Computed values

r2SCAN+rVV10 run on CuGaS2 (110) [I-42d]/SiC (110) [F-43m] finished: interface separation energy = 1.73 J/m^2, smallest cross-interface atomic separation = 1.85 Å, interface dipole = -0.200 eV
r2SCAN+rVV10 run on CoPt (001) [P4/mmm]/Pd4S (100) [P-42_1c] finished: interface separation energy = 4.33 J/m^2, smallest cross-interface atomic separation = 2.46 Å, work function of CoPt minus that of Pd4S = -0.400 eV
r2SCAN+rVV10 run on Mo2GaC (0001) [P6_3/mmc]/SrTl (100) [Pm-3m], coincidence cell 2 finished: interface separation energy = 2.94 J/m^2, smallest cross-interface atomic separation = 2.70 Å, work function of Mo2GaC minus that of SrTl = 0.696 eV
r2SCAN+rVV10 run on P21/c Pd7Se2(10-1) on Fm-3m Au(111) finished: interface separation energy = 2.21 J/m^2, smallest cross-interface atomic separation = 2.58 Å, work function of Pd7Se2 minus that of Au = -0.367 eV
r2SCAN+rVV10 run on Mg2Sn (110) [Fm-3m]/CuGaS2 (101) [I-42d] finished: interface separation energy = 0.964 J/m^2, smallest cross-interface atomic separation = 2.47 Å, interface dipole = -1.04 eV
r2SCAN+rVV10 run on TaB2 (10-12) [P6/mmm]/AgCd2GaS4 (100) [Pmn2_1] (remark: this method failed a lab check: work of separation) finished: interface separation energy = 2.15 J/m^2
r2SCAN+rVV10 run on HfZrO4 (001) [P2_1] [ferroelectric hafnia (100)]/ZnAl2S4 (100) [Fd-3m] finished: interface separation energy = 1.04 J/m^2, smallest cross-interface atomic separation = 1.83 Å, interface dipole = -0.930 eV
r2SCAN+rVV10 run on BaHCl (001) [P4/nmm]/TiO2 (100) [P4_2/mnm], coincidence cell 2 finished: interface separation energy = 0.220 J/m^2, smallest cross-interface atomic separation = 3.01 Å, interface dipole = 0.126 eV
r2SCAN+rVV10 run on PtSe2 (0001) [P-3m1]/PbTe (100) [Fm-3m] (remark: this method failed a lab check: work of separation) finished: interface separation energy = 0.415 J/m^2
r2SCAN+rVV10 run on Sr2Si (100) [Pnma]/CdTe (110) [F-43m] finished: interface separation energy = 1.18 J/m^2, smallest cross-interface atomic separation = 2.51 Å, interface dipole = -1.90 eV
r2SCAN+rVV10 run on TmMg (111) [Pm-3m]/FeSn2 (110) [I4/mcm] finished: interface separation energy = 2.94 J/m^2, smallest cross-interface atomic separation = 2.90 Å, work function of TmMg minus that of FeSn2 = -1.56 eV
r2SCAN+rVV10 run on Rb2PtS2 (011) [Immm]/As2Te3 (201) [C2/m] finished: interface separation energy = 0.270 J/m^2, smallest cross-interface atomic separation = 3.41 Å, interface dipole = -1.51 eV
r2SCAN+rVV10 run on K2O (111) [Fm-3m]/Si (100) [Fd-3m], coincidence cell 3 finished: interface separation energy = 1.85 J/m^2, smallest cross-interface atomic separation = 1.65 Å, interface dipole = -4.94 eV
r2SCAN+rVV10 run on Pb3O4 (100) [Pbam]/Ge (110) [Fd-3m] finished: interface separation energy = 1.83 J/m^2, smallest cross-interface atomic separation = 1.77 Å, interface dipole = 0.536 eV
r2SCAN+rVV10 run on Pt2B (0001) [P6_3/mmc]/Ag (111) [Fm-3m] finished: interface separation energy = 3.15 J/m^2, smallest cross-interface atomic separation = 2.88 Å, work function of Pt2B minus that of Ag = 0.953 eV
r2SCAN+rVV10 run on Pm-3n W(110) on I23 Bi12GeO20(110) (remark: this method failed a lab check: work of separation) finished: interface separation energy = 3.15 J/m^2